Calculated properties

MgGeP₂ (space group P4̄m2, No. 115), under uniaxial strain of -1% in the [100] direction
functional: GGA-PBEsol
lowest Γ-point phonon frequency excluding acoustic modes (imaginary reported as negative): 87.88 cm^-1